Simulation summary

With DD-PBE0, we obtain for an O vacancy holding two H in amorphous Ga-Zn oxide (Ga:Zn = 1:2) (mean over sites, Fermi level at the conduction band minimum, against ½O2 and ½H2) (remark: a learned potential made the glass; not checked against measurements) a formation energy (charge +2) of 4.78 eV and a formation energy (charge 0) of 3.66 eV.